{"formula": "monoclinic HfO₂", "sg": "P2₁/c, no. 14", "case": "complex formed by a substitutional Nb impurity at the Hf site and a substitutional Zr impurity at the Hf site, charge 0, spin 1/2, about C1 symmetry, nucleus: O with 1 Nb at 2.04 Å, 1 Zr at 2.04 Å and 1 Hf at 2.14 Å, 2.04 Å from the atom with the most spin", "xc": "hybrid DFT (HSE06)", "remark": "the sign means little, as η is near 1", "¹⁷O CQ [MHz]": -1.39, "asymmetry parameter of the electric-field-gradient (EFG) tensor": 0.95}
{"formula": "α-Al2O3", "sg": "R-3c", "case": "Y on Al's site next to interstitial H, charge 0, spin 1/2, about C1 symmetry, nucleus: O with 4 Al at 1.86 to 1.98 Å and 1 H at 2.01 Å, 2.01 Å from the atom with the most spin", "xc": "r2SCAN on HSE06 geometries", "remark": "this charge is never the stable one", "¹⁷O CQ [MHz]": 2.22, "spin density integrated over the atom's Voronoi cell [electrons]": 0.057}
{"formula": "monoclinic ZrO2", "sg": "P21/c", "case": "Al on Zr's site next to C on O's site, charge +2, spin 1/2, on the O site with 3 Zr at a mean 2.09 Å, about C1 symmetry, nucleus: O with 1 Al at 1.88 Å and 3 Zr at 2.19 to 2.30 Å, 2.72 Å from the atom with the most spin", "xc": "PBEsol on HSE06 geometries", "remark": "the sign means little, as η is near 1", "¹⁷O CQ [MHz]": 0.77}